Calculated properties

Task: estimate the vdW-DF3-opt2 result for monoclinic LuBiSe3 (space group No. 12).
Answer: net spin moment 0.00 μB per atom

Q: What does r2SCAN meta-GGA give for orthorhombic K2FeO3 (space group No. 63) (remark: the magnetic order is undecided)?
A: The net spin moment is 0.00 μB per atom.